Simulation summary

| formula | symmetry | case | method | remark | result |
|---|---|---|---|---|---|
| Na2TaBiO6 | P4/mmm | +2% uniaxial strain along [100] | PBE | - | average volume per atom 14 Å³ per atom |
| CuPt-ordered GaAlAs₂ | - | biaxial ε∥ = +1.2%, (0001) plane | SCAN | - | average volume per atom 23 Å³ per atom |
| lutetium scandium oxide LuSc₃O₆ | R3, no. 146 | - | PBE | doubtful | hole conductivity effective mass (directional harmonic mean) 2.268 mₑ |
| Nd-Mo-Fe compound Nd₂Mo₂Fe₁₅ | R3̄m, no. 166 | - | PBE | - | unit cell dimension a 8.546 angstrom; c-axis lattice parameter 12.63 angstrom |
| zirconium hafnium titanium sulfide ZrHf₂TiS₈ | C222, no. 21 | uniaxial [001] strain of +2% | PBEsol | doubtful: the gap is so narrow that the bands may be crossed or inverted | computed energy gap 0.1 eV |
| Li2VNbO6 | R3 | - | CHGNet 0.3.0 (machine-learned potential) | - | average volume per atom 10 Å³ per atom |
| hafnium molybdenum nitride HfMoN₂ | P6̄m2, no. 187 | biaxial ε∥ = +1.6%, (101̄0) plane | PBEsol | - | density of electronic states g(E) within roughly 0.2 eV on either side of the Fermi level 0.265 states/eV per atom; Fermi-surface average of vF 2.569 10⁵ m/s; strain energy per atom 10.65 meV/atom; average in-plane normal stress (+ tensile, − compressive) 9.857 GPa |
| TiNb₃CN₃ | P4/mmm, no. 123 | biaxial ε∥ = +1%, (001) plane | PET-OMat-S (machine-learned potential) | - | average volume per atom 11 Å³ per atom |